DFT results

* Li3PtGe2 (lithium platinum germanide) (space group No. 141): DFT-r2SCAN electrical resistivity due to phonon scattering at 300 K in the direction of highest conductivity, calculated with r²SCAN 21.86 uOhm cm, resistivity anisotropy ρ_max/ρ_min (r2SCAN) 1.76, Ziman resistivity ρ_e-ph at T = 77 K (r²SCAN) 4.34 uOhm cm, phonon-limited (1/ρ)(dρ/dT) at T = 300 K from r2SCAN 0.366 % per K, Drude mean free time of electrons at 300 K from the r2SCAN functional 9.2 fs, r2SCAN plasma frequency 4.55 eV
* KNaTaWO6 (space group No. 160): DFT-r2SCAN electrical resistivity due to phonon scattering at 300 K in the direction of highest conductivity, calculated with r²SCAN 18.05 uOhm cm, resistivity anisotropy ρ_max/ρ_min (r2SCAN) 2.70, Ziman resistivity ρ_e-ph at T = 77 K (r²SCAN) 1.51 uOhm cm, phonon-limited (1/ρ)(dρ/dT) at T = 300 K from r2SCAN 0.490 % per K, Drude mean free time of electrons at 300 K from the r2SCAN functional 19.6 fs, r2SCAN plasma frequency 3.31 eV
* PdGa (space group P213): DFT-r2SCAN electrical resistivity due to phonon scattering at 300 K in the direction of highest conductivity, calculated with r²SCAN 14.49 uOhm cm, resistivity anisotropy ρ_max/ρ_min (r2SCAN) 1.00, Ziman resistivity ρ_e-ph at T = 77 K (r²SCAN) 2.57 uOhm cm, phonon-limited (1/ρ)(dρ/dT) at T = 300 K from r2SCAN 0.354 % per K, Drude mean free time of electrons at 300 K from the r2SCAN functional 15.4 fs, r2SCAN plasma frequency 4.69 eV
* Hf2SnB2 (hafnium tin boride) (space group No. 166): DFT-r2SCAN electrical resistivity due to phonon scattering at 300 K in the direction of highest conductivity, calculated with r²SCAN 11.25 uOhm cm, resistivity anisotropy ρ_max/ρ_min (r2SCAN) 2.20, Ziman resistivity ρ_e-ph at T = 77 K (r²SCAN) 2.22 uOhm cm, phonon-limited (1/ρ)(dρ/dT) at T = 300 K from r2SCAN 0.381 % per K, Drude transport lifetime τ_tr at T = 300 K 12.1 fs, r2SCAN plasma frequency 5.42 eV
* Hf3CuBe2Ge3 (hafnium copper beryllium germanide) (space group No. 189): DFT-r2SCAN electrical resistivity due to phonon scattering at 300 K in the direction of highest conductivity, calculated with r²SCAN 17.53 uOhm cm, resistivity anisotropy ρ_max/ρ_min (r2SCAN) 1.68, Ziman resistivity ρ_e-ph at T = 77 K (r²SCAN) 3.30 uOhm cm, phonon-limited (1/ρ)(dρ/dT) at T = 300 K from r2SCAN 0.369 % per K, Drude transport lifetime τ_tr at T = 300 K 17.1 fs, r2SCAN plasma frequency 3.75 eV
* Zr2NbBeB5 (zirconium niobium beryllium boride) (space group No. 38): DFT-r2SCAN electrical resistivity due to phonon scattering at 300 K in the direction of highest conductivity, calculated with r²SCAN 8.55 uOhm cm
* CaAu2Si2 (calcium gold silicide) (space group No. 139): DFT-r2SCAN electrical resistivity due to phonon scattering at 300 K in the direction of highest conductivity, calculated with r²SCAN 10.24 uOhm cm, resistivity anisotropy ρ_max/ρ_min (r2SCAN) 1.55, Ziman resistivity ρ_e-ph at T = 77 K (r²SCAN) 2.41 uOhm cm, phonon-limited (1/ρ)(dρ/dT) at T = 300 K from r2SCAN 0.363 % per K, Drude mean free time of electrons at 300 K from the r2SCAN functional 11.2 fs, r2SCAN plasma frequency 5.70 eV
* CoNiBe3 intermetallic (space group No. 107): DFT-r2SCAN electrical resistivity due to phonon scattering at 300 K in the direction of highest conductivity, calculated with r²SCAN 7.26 uOhm cm, resistivity anisotropy ρ_max/ρ_min (r2SCAN) 1.41, phonon-limited electrical resistivity at 77 K from the Ziman formula 0.63 uOhm cm, phonon-limited (1/ρ)(dρ/dT) at T = 300 K from r2SCAN 0.449 % per K, Drude mean free time of electrons at 300 K from the r2SCAN functional 27.4 fs, r2SCAN plasma frequency 4.72 eV
* ZrRhSn intermetallic (space group No. 216): DFT-r2SCAN electrical resistivity due to phonon scattering at 300 K in the direction of highest conductivity, calculated with r²SCAN 108.01 uOhm cm, resistivity anisotropy ρ_max/ρ_min (r2SCAN) 1.00, Ziman resistivity ρ_e-ph at T = 77 K (r²SCAN) 19.72 uOhm cm, phonon-limited (1/ρ)(dρ/dT) at T = 300 K from r2SCAN 0.352 % per K, Drude mean free time of electrons at 300 K from the r2SCAN functional 3.4 fs, r2SCAN plasma frequency 3.63 eV
* DyCuZnGa2 intermetallic (space group No. 107): DFT-r2SCAN electrical resistivity due to phonon scattering at 300 K in the direction of highest conductivity, calculated with r²SCAN 13.43 uOhm cm, resistivity anisotropy ρ_max/ρ_min (r2SCAN) 1.37, Ziman resistivity ρ_e-ph at T = 77 K (r²SCAN) 2.88 uOhm cm, phonon-limited (1/ρ)(dρ/dT) at T = 300 K from r2SCAN 0.349 % per K, Drude mean free time of electrons at 300 K from the r2SCAN functional 8.4 fs, r2SCAN plasma frequency 6.27 eV
* Ni2Be2Si (space group P3m1): DFT-r2SCAN electrical resistivity due to phonon scattering at 300 K in the direction of highest conductivity, calculated with r²SCAN 9.93 uOhm cm, resistivity anisotropy ρ_max/ρ_min (r2SCAN) 1.00, Ziman resistivity ρ_e-ph at T = 77 K (r²SCAN) 1.07 uOhm cm, phonon-limited temperature coefficient of resistivity α (300 K) 0.406 % per K, Drude mean free time of electrons at 300 K from the r2SCAN functional 11.7 fs, r2SCAN plasma frequency 6.47 eV
* DyCu2Al2 intermetallic (space group No. 139): DFT-r2SCAN electrical resistivity due to phonon scattering at 300 K in the direction of highest conductivity, calculated with r²SCAN 9.94 uOhm cm, resistivity anisotropy ρ_max/ρ_min (r2SCAN) 1.48, Ziman resistivity ρ_e-ph at T = 77 K (r²SCAN) 1.86 uOhm cm, phonon-limited (1/ρ)(dρ/dT) at T = 300 K from r2SCAN 0.364 % per K, Drude mean free time of electrons at 300 K from the r2SCAN functional 11.3 fs, r2SCAN plasma frequency 6.25 eV
* fluorite-type ScH2 (space group No. 225): DFT-r2SCAN electrical resistivity due to phonon scattering at 300 K in the direction of highest conductivity, calculated with r²SCAN 14.77 uOhm cm, resistivity anisotropy ρ_max/ρ_min (r2SCAN) 1.00, Ziman resistivity ρ_e-ph at T = 77 K (r²SCAN) 1.08 uOhm cm, phonon-limited (1/ρ)(dρ/dT) at T = 300 K from r2SCAN 0.440 % per K, Drude mean free time of electrons at 300 K from the r2SCAN functional 14.1 fs, r2SCAN plasma frequency 4.84 eV
* V2ReH (vanadium rhenium hydride) (space group No. 119): DFT-r2SCAN electrical resistivity due to phonon scattering at 300 K in the direction of highest conductivity, calculated with r²SCAN 10.06 uOhm cm, resistivity anisotropy ρ_max/ρ_min (r2SCAN) 1.14, Ziman resistivity ρ_e-ph at T = 77 K (r²SCAN) 0.94 uOhm cm, phonon-limited (1/ρ)(dρ/dT) at T = 300 K from r2SCAN 0.399 % per K, Drude mean free time of electrons at 300 K from the r2SCAN functional 16.7 fs, r2SCAN plasma frequency 5.29 eV
* SrSi2 (space group P63/mmc): DFT-r2SCAN electrical resistivity due to phonon scattering at 300 K in the direction of highest conductivity, calculated with r²SCAN 22.47 uOhm cm, resistivity anisotropy ρ_max/ρ_min (r2SCAN) 1.31, Ziman resistivity ρ_e-ph at T = 77 K (r²SCAN) 3.21 uOhm cm, phonon-limited (1/ρ)(dρ/dT) at T = 300 K from r2SCAN 0.390 % per K, Drude mean free time of electrons at 300 K from the r2SCAN functional 10.7 fs, r2SCAN plasma frequency 4.33 eV
* Cu2InSeS2 (space group No. 9): DFT-r2SCAN electrical resistivity due to phonon scattering at 300 K in the direction of highest conductivity, calculated with r²SCAN 28.71 uOhm cm